amorphous InGaZnO$_{4}$ (a-InGaZnO$_{4}$), O atom (bonded to 2 In and 1 Zn; 2.97 Å from the defect) at an O vacancy holding one H (charge +1; as H on metal; the missing O was bonded to 2 In, 1 Ga and 1 Zn; nearest metals In at 2.0 Å, Zn at 2.1 Å, Ga at 2.2 Å, In at 2.8 Å and Zn at 3.2 Å) / LAK on r2SCAN geometries (remark: such values missed their lab check; a learned potential made the glass) / NQCC C_Q for ¹⁷O: 5.01 MHz